DFT results

Within r2SCAN, B segregated at the Σ5 (310)[001] symmetric tilt grain boundary in fcc Cu (on a Cu site at a distance of 2.1 Å from the grain boundary plane, 1 solute atom per 0.81 nm² of boundary) (remark: this method missed its lab check) is found to have an impurity segregation energy, bulk Cu interstitial site as zero (negative = exothermic segregation) of -0.38 eV.